- the reaction BO* → B* + O* on Al-terminated Al3Ti(110): harmonic transition-state theory on optB88-vdW//rev-vdW-DF2 (remark: the same calculation in rev-vdW-DF2 missed its lab check on barriers) log10 of the forward rate constant in s⁻¹ at 200 °C 0.4, log10 of the forward rate constant in s⁻¹ at 300 °C 2.6, log10 of the forward rate constant in s⁻¹ at 400 °C 4.1
- a (110) superlattice of rutile TiO2 and ZrO2, 3 and 1 cation planes in turn, stress-free, space group P1, the ideal rutile cell's axes a ≤ b: DFT-LDA (remark: the same calculation in r2SCAN+rVV10 missed its lab check; the rutile cell can't hold a distortion that may lower it; functionals give different space groups; the cell is polar, so this may be a frozen ferroelectric's response; undoped rutile TiO2 comes out much too soft) soft-mode wavenumber along a 117 cm^-1, soft-mode frequency (E ∥ b) 71 cm^-1, frequency of the c-polarised soft phonon 67 cm^-1, soft-mode fraction of the ionic dielectric constant along a 0.49, ratio of the soft-mode dielectric strength to the ionic permittivity along b 0.10, soft-mode fraction of the ionic dielectric constant along c 0.12